Crystal & Case & Method & Remark & Total-energy difference (this phase minus rutile) [meV per formula unit] \\
\hline
α-PbO$_{2}$-type TiO$_{2}$ co-doped with 2 La on Ti sites and 2 Cl on O sites in 8 formula units & relaxed to zero stress, lowest-energy configuration sampled & HSE06 on r2SCAN+rVV10 geometries & the same calculation in r2SCAN+rVV10 missed its lab check; the rutile cell is probably only metastable; the rutile cell is partly reconstructed; the α-PbO2-type cell is partly reconstructed; these methods wrongly put other TiO2 phases below rutile; the α-PbO2-type cell's phonons weren't tested & -104.4 \\
anatase TiO2 with 1 Be for Ti and 1 O vacancy in 12 formula units & lowest arrangement found, stress-free & HSE06 on r2SCAN+rVV10 geometries & the same calculation in r2SCAN+rVV10 missed its lab check; these methods wrongly put other TiO2 phases below rutile & -85.6 \\
anatase polymorph of TiO$_{2}$ with 1 O-site vacancy and substitution of 2 Ti by Bi per 12 formula units & relaxed to zero stress, lowest-energy configuration sampled & r2SCAN+rVV10 & this method missed its lab check; the rutile cell is partly reconstructed; the rutile cell can't hold a distortion that may lower it; the anatase cell is partly reconstructed; these methods wrongly put other TiO2 phases below rutile & -51.5 \\
anatase TiO$_{2}$ co-doped with 1 Ba on Ti and 2 F on O sites per 16 formula units & relaxed to zero stress, lowest-energy configuration sampled & DFT (LDA) & the same calculation in r2SCAN+rVV10 missed its lab check; the rutile cell is partly reconstructed; the rutile cell can't hold a distortion that may lower it; these methods wrongly put other TiO2 phases below rutile & -135.5 \\
anatase TiO2 with 1 Zn for Ti and 2 interstitial H in 8 formula units & lowest arrangement found, stress-free & DFT-PBEsol & the same calculation in r2SCAN+rVV10 missed its lab check; these methods wrongly put other TiO2 phases below rutile & -16.3 \\
α-PbO$_{2}$-structured TiO$_{2}$ with 2 Al replacing Ti and 1 vacant O site for every 16 formula units & relaxed to zero stress, lowest-energy configuration sampled & HSE06 on r2SCAN+rVV10 geometries & the same calculation in r2SCAN+rVV10 missed its lab check; these methods wrongly put other TiO2 phases below rutile; the α-PbO2-type cell's phonons weren't tested & 42.4 \\
anatase polymorph of TiO$_{2}$ with 2 O-site vacancies and substitution of 4 Ti by Ga per 8 formula units & relaxed to zero stress, lowest-energy configuration sampled & r2SCAN+rVV10 & this method missed its lab check; the rutile cell is probably only metastable; the anatase cell is probably only metastable; the anatase cell is partly reconstructed; these methods wrongly put other TiO2 phases below rutile & -204.1 \\
anatase-type TiO$_{2}$ with Te occupying 1 of the Ti sites in 8 formula units & fully relaxed & DFT-PBEsol & the same calculation in r2SCAN+rVV10 missed its lab check; these methods wrongly put other TiO2 phases below rutile & -17.5 \\
brookite TiO$_{2}$:In (2 In_Ti + 1 V_O per 8 f.u.) & relaxed to zero stress, lowest-energy configuration sampled & r2SCAN+rVV10 & this method missed its lab check; these methods wrongly put other TiO2 phases below rutile; the brookite cell's phonons weren't tested & 37.8 \\
Zr-doped brookite TiO$_{2}$ (5 Zr on Ti sites per 8 f.u.) & a single unstressed quasi-random cell & DFT-PBEsol & the same calculation in r2SCAN+rVV10 missed its lab check; these methods wrongly put other TiO2 phases below rutile; the brookite cell's phonons weren't tested & -43.8 \\
anatase TiO2 with 1 Y for Ti and 1 F for O in 8 formula units & lowest arrangement found, stress-free & r2SCAN+rVV10 & this method missed its lab check; these methods wrongly put other TiO2 phases below rutile & -27.2 \\
α-PbO2-type TiO2 with 1 Sr for Ti and 1 O vacancy in 8 formula units & lowest arrangement found, stress-free & r2SCAN+rVV10 & this method missed its lab check; the α-PbO2-type cell is probably only metastable; the α-PbO2-type cell is partly reconstructed; these methods wrongly put other TiO2 phases below rutile; the α-PbO2-type cell's phonons weren't tested & -85.2 \\
(Sc, Ta) co-doped TiO$_{2}$ in the α-PbO$_{2}$ structure (4 Sc and 4 Ta on Ti sites per 8 f.u.) & relaxed to zero stress, lowest-energy configuration sampled & HSE06 on r2SCAN+rVV10 geometries & the same calculation in r2SCAN+rVV10 missed its lab check; these methods wrongly put other TiO2 phases below rutile; the α-PbO2-type cell's phonons weren't tested & -51.1 \\
anatase polymorph of TiO$_{2}$ with 1 O-site vacancy and substitution of 2 Ti by Dy per 8 formula units & relaxed to zero stress, lowest-energy configuration sampled & HSE06 on r2SCAN+rVV10 geometries & the same calculation in r2SCAN+rVV10 missed its lab check; the anatase cell is probably only metastable; the anatase cell is partly reconstructed; these methods wrongly put other TiO2 phases below rutile & -98.4 \\
Te-doped brookite TiO$_{2}$ (1 Te on Ti sites per 16 f.u.) & fully relaxed & HSE06 on r2SCAN+rVV10 geometries & the same calculation in r2SCAN+rVV10 missed its lab check; these methods wrongly put other TiO2 phases below rutile; the brookite cell's phonons weren't tested & -45.4 \\
(Al, Ta) co-doped TiO$_{2}$ in the α-PbO$_{2}$ structure (2 Al and 2 Ta on Ti sites per 8 f.u.) & relaxed to zero stress, lowest-energy configuration sampled & DFT (LDA) & the same calculation in r2SCAN+rVV10 missed its lab check; these methods wrongly put other TiO2 phases below rutile; the α-PbO2-type cell's phonons weren't tested & -67.8 \\